HSE06 hybrid DFT predicts that Mg at the Si position neighboring Ga at the Si position in quartz (silicon dioxide) (#154) (charge 0, spin 1/2, about C1 symmetry, nucleus: Mg with 4 O at 1.83 to 2.27 Å, part of the defect, 2.13 Å from the atom with the most spin) (remark: the isotropic part lacks core polarization) has a ²⁵Mg HFC principal component Aii (smallest in magnitude) of 1.31 MHz, an intermediate-magnitude principal value of the ²⁵Mg hyperfine tensor of 2.02 MHz and a ²⁵Mg principal hyperfine coupling constant of largest magnitude of 2.07 MHz.
HSE06 hybrid DFT gives Mg at the B position neighboring C at the B position in cubic boron nitride (charge -1, spin 1/2, about C1 symmetry, nucleus: Mg with 4 N at 1.82 to 1.84 Å, part of the defect, 2.61 Å from the atom with the most spin) (remark: this charge is never the stable one; the isotropic part lacks core polarization) a ²⁵Mg HFC principal component Aii (smallest in magnitude) of -0.87 MHz, an intermediate-magnitude principal value of the ²⁵Mg hyperfine tensor of -1.07 MHz and a ²⁵Mg principal hyperfine coupling constant of largest magnitude of -1.91 MHz.